Calculated properties

crystal, symmetry, functional, remark, Rb2KScH6–Cs2KScH6 mixing energy (Fm-3m endmembers as reference) [meV per atom]
CsRbKScH6, F-43m, MACE-MPA-0 (machine-learned potential), doubtful: the cell and its end members may not have kept one structure, 0.251